First-principles data

CaMg2P2O8 in P-3, (10-11) surface, 7.7 Å film | HISS | electron affinity (EA): 1.45 eV
CsRbPdH2 in Cmcm, No. 63 | DFT-HSE06 | θD^el: 135.4 K
Ti2Co3Ge in P63/mmc, (10-10) surface, 4.2 Å film | DFT (LDA) | work function: 4.09 eV
Fe5Pt4Pd in P2/m, No. 10, Cr_Fe defect (next to 4 Fe, 2 Pd and 6 Pt), 1 out of 20 | DFT-PBEsol (remark: doubtful) | ΔE_sub: -0.10 eV
Nb2WReSe8 in Pmm2, No. 25, Te_Se defect (site 3 of 4), 1 out of 16 | MS-B86bl | spin polarization ratio near the Fermi energy: 2.09 %
ordered V3W0.5Mo0.5 in Amm2, No. 38, Fe_Mo defect, 1 out of 4 | PET-OMat-S (machine-learned potential) | ΔE_sub: -0.24 eV
L12 PtCu3, (311) surface, 4.4-Å-thick slab | DFT-r2SCAN | average nearest-neighbour interatomic distance: 2.476 angstrom | height difference between the highest and lowest nuclei in the film: 3.212 angstrom | min. internuclear distance: 2.461 angstrom
orthorhombic LaYO3 | DFT-r2SCAN (remark: doubtful) | average electron effective mass: 2.27 m0
Sr2AuIn3 in Cm, No. 8, Tl_In defect (site 3 of 3), 1 out of 12 | DFT-PBEsol | ΔE_sub: 0.24 eV
BaSeS in Cmcm, No. 63, V_Ba (q = 0) defect, simulation box of 30 atoms | r2SCAN+D4 | calculated max. energy gap near EF: 1.281 eV | calculated electronic gap between occupied and empty levels: 0.000 eV
ordered Sn0.25Ge0.25Si0.5O2 in P2, No. 3, vanadium at the Sn position, 1 out of 4 | DFT-r2SCAN | total spin magnetic moment of the cell: 1 Bohr magnetons | largest local spin magnetic moment μ_spin: 0.875 Bohr magnetons
NiCu6Zn in P4/mmm, neutral H interstitial, 32-atom cell, from the pure elements | BEEF-vdW (remark: doubtful: it includes the strain energy of another functional's geometry) | defect formation enthalpy ΔHf: 0.70 eV
In3Al2P5 in C2/m, Zn substituting for Al, 1 in 6 | vdW-DF2 (remark: doubtful: it includes the strain energy of another functional's geometry) | ΔE_sub: 1.03 eV
Li3UO4 in I4/mmm, No. 139, (100) surface, 4.4-Å-thick slab | PBEsol+U | largest local spin magnetic moment μ_spin: 0.815 Bohr magnetons
Hf4NbC2N3 in C2/m | DFT-r2SCAN | DOS within ~0.4 eV of EF: 0.274 states/eV per atom
Pt2NiCu5 in R3m, No. 160, (11-20) surface, 5.3-Å-thick slab | DFT-PBEsol | net magnetic moment μ: 0.09 μB/atom
ZnAl2O4 spinel in Fd-3m, Pt substituting for Zn, 1 in 4 | DFT-HSE06 | a-axis lattice constant: 8.153 angstrom | ⟨d⟩ from the doped site to its 4 NNs: 2.082 angstrom | ΔV/V (per-atom volumes): 2.697 %
HfGe3Si2N8 in C2/m, No. 12, P_N defect (next to 1 Ge, 1 Hf and 2 Si), 1 out of 16 | DFT-r2SCAN (remark: doubtful) | ΔE_sub: 3.48 eV
Ti3Mo in Imma, No. 74 | optB88-vdW | DOS within ~0.2 eV of EF: 1.387 states/eV per atom
BaZnIn3 in I4mm, No. 107, Hg_Zn defect, 1 out of 5 | r2SCAN+D3(BJ) | DOS within ~0.4 eV of EF: 0.341 states/eV per atom
IrGaAl4 in I4_1/amd, No. 141, (010) surface, 8.4-Å-thick slab | DFT-HSE06 | DOS within ~0.2 eV of EF: 0.313 states/eV per atom
ordered YSc1.5In0.5N3 in Pmmm, No. 47, Cd_In defect, 1 out of 4 | vdW-DF3-opt1 (remark: doubtful: it includes the strain energy of another functional's geometry) | ΔE_sub: 1.06 eV
ordered Hf0.5Zr0.5Ta0.5Nb0.5Sn in C2, No. 5 | DFT-PBEsol | volume per atom: 20.5 Å³ per atom
Nb3W2Mo4 in P-3m1 | DFT-r2SCAN | DOS within ~0.4 eV of EF: 0.499 states/eV per atom
Ru3IrCu2Al6 in P4/mmm, No. 123, V_Al (q = 0) defect (next to 6 Al, 4 Cu and 4 Ir), simulation box of 48 atoms | DFT-r2SCAN | DOS within ~0.4 eV of EF: 0.454 states/eV per atom
ordered W0.5Mo0.5Se1.5Te0.5 in P-3m1, No. 164, Sb_Te defect, 1 out of 8 | r2SCAN+D3(BJ) | a-axis lattice constant: 3.355 angstrom | lattice constant c: 26.60 angstrom | ⟨d⟩ from the doped site to its 3 NNs: 2.758 angstrom | ΔV/V (per-atom volumes): -0.308 %
Fe3Co5Pd2 in P3m1 | DFT-r2SCAN | DOS within ~0.4 eV of EF: 0.967 states/eV per atom | spin polarization ratio near the Fermi energy: -72.43 % | largest local spin magnetic moment μ_spin: 2.878 Bohr magnetons
La2ScPt4Ga3 in P-4m2, No. 115, V_Pt (q = 0) defect (site 3 of 3), pure-element reservoirs, 30-atom supercell | PET-OMAD-S (machine-learned potential) | defect formation enthalpy ΔHf: 2.43 eV
VIrCuGa, (110)-cut slab, approximately 10 Å thick, with Mn on the outermost Cu sites | DFT-PBEsol (remark: doubtful) | work function: 4.76 eV
Y5NiSe4 in I4/m, No. 87 | DFT-HSE06 | DOS within ~0.4 eV of EF: 0.510 states/eV per atom
YGaAl2 in P4/mmm, No. 123, Pb_Al defect, 1 out of 16 | DFT-r2SCAN | ΔE_sub: 0.55 eV
In2AlNAs2 in P3m1, No. 156, (11-20) surface, 5.9-Å-thick slab | DFT-HSE06 | calculated bandgap energy: 1.10 eV